Task: estimate the DD-PBE0 result for a neutral Hf vacancy in HfSeH2 (R3m) (32-atom cell) (remark: doubtful: the moment doesn't fit the electron count, so bands are partly filled on this k-mesh).
Answer: calculated max. energy gap near E_F 0.612 eV, calculated gap between the highest occupied and lowest unoccupied levels 0.000 eV, total magnetic moment per cell 1 Bohr magnetons and largest single-site spin moment (m_max) 0.269 Bohr magnetons

Q: What does rev-vdW-DF2 give for Sn2BiSb3Te8 (R3m, rhombohedral) (remark: doubtful: it includes the strain energy of another functional's geometry)?
A: The enthalpy of formation is -0.19 eV atom⁻¹.

Q: What does r2SCAN+SOC give for a neutral La monovacancy in LaRh2GaGe (I4mm, tetragonal) (vs. pure elements, 25 atoms/cell) (remark: doubtful: it includes the strain energy of another functional's geometry)?
A: The energy of formation is 4.19 eV.

Q: What does PBEsol give for Hf at the Sc position in ScAu (Pm-3m, cubic) (1 in every 16 substituted)?
A: The substitution energy is 0.77 eV.

Task: estimate the GAM result for a neutral Ir monovacancy in Ir2AuTe4 (Fd-3m, cubic) (vs. pure elements, 56 atoms/cell).
Answer: energy of formation 1.44 eV

Q: What does HSE06 give for a neutral Sn monovacancy in Zn2SnSe4 (P-42m, tetragonal) (vs. pure elements, 28 atoms/cell) (remark: doubtful: it includes the strain energy of another functional's geometry)?
A: The energy of formation is 2.64 eV.

Task: estimate the r2SCAN0 result for Cd substituting for In (next to 4 As) in In3Ga4P3As4 (R3m) (1 in 9).
Answer: calculated max. energy gap near E_F 0.668 eV and calculated gap between the highest occupied and lowest unoccupied levels 0.000 eV

Task: estimate the HSE06 result for a (001)-cut slab of Pd8Al (thickness ≈ 8 Å).
Answer: density of electronic states g(E) within roughly 0.2 eV on either side of the Fermi level 0.693 states/eV per atom